Computed values

* monoclinic C8H20Br4N2Pb (P2_1/c, no. 14): r2SCAN+rVV10 hole density-of-states effective mass 1.0 m_0, effective density of states at the valence band edge at 300 K 2.6e+19 per cm³, energy separation between the two highest valence bands 0.78 eV
* beta-GeSe2 (P21/c): r2SCAN+rVV10 hole density-of-states effective mass 3.3 m_0, effective density of states at the valence band edge at 300 K 1.5e+20 per cm³, energy separation between the two highest valence bands 0.00 eV
* triclinic C7H8O9PbS (P-1, no. 2): r2SCAN+rVV10 hole density-of-states effective mass 10 m_0, effective density of states at the valence band edge at 300 K 8.3e+20 per cm³, energy separation between the two highest valence bands 0.03 eV
* NH4TiOF3 (Pma2): r2SCAN+rVV10 hole density-of-states effective mass 6.1 m_0, effective density of states at the valence band edge at 300 K 3.8e+20 per cm³, energy separation between the two highest valence bands 0.02 eV
* monoclinic Sn2SeS3 (Pm, no. 6): r2SCAN+rVV10 hole density-of-states effective mass 1.9 m_0, effective density of states at the valence band edge at 300 K 6.4e+19 per cm³, energy separation between the two highest valence bands 0.10 eV
* CoSCl (C2/m): r2SCAN+rVV10 hole density-of-states effective mass 5.7 m_0, effective density of states at the valence band edge at 300 K 3.4e+20 per cm³, energy separation between the two highest valence bands 0.13 eV
* monoclinic C8H8CoN4O2S2 (P2_1/c, no. 14): r2SCAN+rVV10 hole density-of-states effective mass 5.1 m_0, effective density of states at the valence band edge at 300 K 2.9e+20 per cm³, energy separation to the next valence band of the same spin 0.00 eV
* orthorhombic KMgPO4·6H2O (Pmn2_1, no. 31): r2SCAN+rVV10 hole density-of-states effective mass 17 m_0, effective density of states at the valence band edge at 300 K 1.7e+21 per cm³, energy separation between the two highest valence bands 0.00 eV
* CrPSe3S (C2/m): r2SCAN+rVV10 hole density-of-states effective mass 1.6 m_0, effective density of states at the valence band edge at 300 K 4.9e+19 per cm³, energy separation to the next valence band of the same spin 0.04 eV
* monoclinic InScS3 (P2_1/m, no. 11): r2SCAN+rVV10 hole density-of-states effective mass 1.2 m_0, effective density of states at the valence band edge at 300 K 3.2e+19 per cm³, energy separation between the two highest valence bands 0.16 eV
* NiCo5O12 (P-1): r2SCAN+U+rVV10 hole density-of-states effective mass 5.1 m_0, effective density of states at the valence band edge at 300 K 2.9e+20 per cm³, energy separation to the next valence band of the same spin 0.01 eV
* orthorhombic KH3S (Pmc2_1, no. 26): r2SCAN+rVV10 hole density-of-states effective mass 2.9 m_0, effective density of states at the valence band edge at 300 K 1.3e+20 per cm³, energy separation between the two highest valence bands 0.21 eV